Simulation summary

At the DFT-r2SCAN level, Pt3Rh2Fe3 (Immm) (remark: metallic, and in good metals electrons carry most of the heat) shows a B/G of 2.61, a longitudinal acoustic velocity of 4.84 km/s, a speed of sound (transverse waves) of 2.43 km/s, a v_m of 2.73 km/s, a Debye temp. of 337 K and a minimum phonon thermal conductivity of 0.93 W/m·K.
According to DFT-r2SCAN, AuLaO (R-3m) has a B/G of 2.70, a longitudinal acoustic velocity of 3.74 km/s, a speed of sound (transverse waves) of 1.87 km/s, a v_m of 2.09 km/s, a Debye temp. of 225 K and a minimum phonon thermal conductivity of 0.54 W/m·K.